First-principles data

Compound & Space group & System & Functional & Result & experimental value \\
\hline
tetragonal Pb$_3$O$_4$ & - & - & AMSET without the carriers' screening of phonons (r²SCAN's bands fitted to HSE06's, with spin-orbit coupling) & mobility of holes at 900 K by AMSET 1 cm²/(V s); peak power factor with holes at 900 K by AMSET 3.2 μW/(cm K²); Seebeck coefficient with 10¹⁹ holes per cm³ at 900 K by AMSET 552 μV/K; peak figure of merit with holes at 900 K for an assumed lattice 0.26; mobility of holes at 900 K by AMSET along the second-best axis 1 cm²/(V s); rate at which polar phonons scatter holes in the pure crystal at 900 K 838.0 per ps & - \\
C40 TaSi2 & P6422 & (10-10) surface & r2SCAN & work function 4.02 eV & TaSi2 (P6222): work function 4.71 eV (298 K) \\
strontium silver indium phosphide (SrAgInP$_2$) & P3m1 & - & r2SCAN & shear modulus 29 GPa; Young's modulus 73 GPa & - \\
SrHgSiS$_4$ & Pnn2 & - & r²SCAN+rVV10 & calculated band gap 2.26 eV & - \\